First-principles data

Within MACE-MPA-0 (machine-learned potential), the zirconium tungsten ruthenium silicide Zr2WRu3Si3 [Amm2, No. 38] (biaxial ε∥ = -1.5%, (001) plane) is found to have a strain energy of 6.756 meV/atom and a ⟨σ∥⟩ (tension positive) of -4.939 GPa.
La2CdZnAs2O2 [P-4m2] was studied in MACE-MPA-0 (machine-learned potential), where its modulus of rigidity (Hill average) equals 31.87 GPa, its E_VRH equals 83.67 GPa, its elastic stiffness coefficient c11 equals 149.0 GPa, its elastic stiffness coefficient c12 equals 59.27 GPa, its elastic stiffness coefficient c13 equals 52.88 GPa and its elastic stiffness coefficient c33 equals 79.07 GPa.
the francium cesium silver antimonide FrCs2Ag3Sb2 [R-3m, No. 166] was studied in DFT-r2SCAN, where its lowest zone-centre optic mode frequency (negative when imaginary) equals 24.95 1/cm.
Within DFT-PBEsol, the barium lead titanium oxide BaPbTi2O6 [Amm2, No. 38] (+2.4% [010] uniaxial strain) is found to have a theoretical band-gap energy of 2.41 eV.
the nickel aluminum germanide Ni6Al5Ge [Cmmm, No. 65] was studied in MACE-MPA-0 (machine-learned potential), where its volume per atom equals 12.1 Å³ per atom.
C2N2 [Pbca, No. 61] (pressurized to 2 GPa) was studied in RS-DDH, where its theoretical band-gap energy equals 7.56 eV.
Ni3Ga intermetallic [I4/mmm, No. 139] was studied in SCAN, where its theoretical band-gap energy equals 0.00 eV. When Ni3Ga (Cu3Au type, Pm-3m) is measured, the band gap is 0 eV (a metal, no gap).
Within MACE-MPA-0 (machine-learned potential), Ba2MoWO6 [Fm-3m] is found to have a polycrystalline longitudinal sound velocity of 5.287 km/s, a transverse elastic wave velocity in the polycrystal of 2.602 km/s and an elastic Debye temperature θD of 356.8 K.
Within DFT-PBEsol, Co6Pd2SiGe3 [P3m1, No. 156] is found to have a magnetic moment per atom of 0.14 μ_B/atom.
Within TASK, PbMg2ZnSe4 [Pm] is found to have a theoretical band-gap energy of 2.29 eV.
the magnesium cobalt iridium boride MgCoIr2B [P4/mmm, No. 123] was studied in DFT-HSE06, where its volume per atom equals 12.6 Å³ per atom.
Within DFT-HSE06, W4Ta3ReSn4 intermetallic [Amm2, No. 38] (lattice parameters set to W4ReMo3Sn4 values) is found to have a theoretical band-gap energy of 0.00 eV.
Ag8Ga [I4/mmm] was studied in DFT-PBEsol (remark: without LO-TO splitting), where its highest Γ-point phonon frequency equals 159 1/cm.
Mn3Pd4 [C2/m] was studied in BEEF-vdW (remark: not the ground state), where its volume per atom equals 15.8 Å³ per atom.
ZrSe3 [P21/m] (+3% biaxial strain in the (001) plane) was studied in r²SCAN-L, where its median ħω of optical transitions equals 4.135 eV.
Within DFT-r2SCAN, the scandium aluminum oxide Sc9Al3O2 [P-3m1, No. 164] (-1.2% [11-20] uniaxial strain) is found to have a length of lattice vector a of 6.227 Å, a c-axis lattice parameter of 7.661 Å, a ρ_calc of 3.367 g/cm^3, an average distance from each atom to its closest neighbor of 2.385 Å, a minimum distance from O to its nearest neighbors of 2.172 Å and a longest O–neighbour distance in the first coordination sphere of 2.222 Å.